DFT results

Within PBEsol, TiFe3In2 in P4/mmm, No. 123 is found to have a crystallographic density Dx of 8.560 g/cm^3, an average nearest-neighbor distance of 2.621 Å and an average of the 8 shortest interatomic distances from the In site of 2.728 Å.
AgAu2Sn in Cmc2_1, No. 36 was studied in HISS+SOC, where its volume equals 19.5 Å3/atom.
Mg3Hg2Se2Te3 in Imm2 was studied in vdW-DF-C09, where its ΔHf equals -0.61 eV/atom.
Within HSE12s, Mo5Cu in C2/m, No. 12 is found to have a near-Fermi-level density of states (DOS, window half-width ≈ 0.2 eV) of 0.554 states/eV per atom.
Within PET-OMat-S (machine-learned potential), NiCu4Al5 in P3m1, No. 156 is found to have an isotropic shear modulus μ (Hill approximation) of 27.45 GPa, a Young's modulus E in the Hill approximation of 76.07 GPa, an elastic stiffness c11 of 159.5 GPa, an elastic stiffness c12 of 87.93 GPa, an elastic stiffness c13 of 82.87 GPa and an elastic stiffness c33 of 171.2 GPa.
TaCuAl in Imma, No. 74 was studied in HSE06 (remark: without LO-TO splitting), where its top zone-centre optical mode equals 502 cm⁻¹.
Cd4SSe2Te in P4/mmm was studied in PET-MAD-S 1.6 (machine-learned potential), where its isotropic shear modulus μ (Hill approximation) equals 29.56 GPa, its Young's modulus E in the Hill approximation equals 76.20 GPa, its elastic stiffness c11 equals 98.16 GPa, its elastic stiffness c12 equals 44.36 GPa, its elastic stiffness c13 equals 38.33 GPa and its elastic stiffness c33 equals 103.2 GPa.
Within evGW0@r²SCAN, GeI3 in R-3, No. 148 is found to have a computed minimum direct band gap of 4.340 eV.